Simulation summary

Within Stillinger-Weber (force field), CdHg4ZnSe6 (Cm) is found to have a shear modulus (Hill average) of 22.29 GPa, a Young's modulus (Hill average) of 58.87 GPa, a Poisson's ratio (Hill average) of 0.320, a longitudinal speed of sound in a polycrystal of 3.371 km/s, a transverse speed of sound in a polycrystal of 1.733 km/s and an elastic Debye temperature of 192.4 K.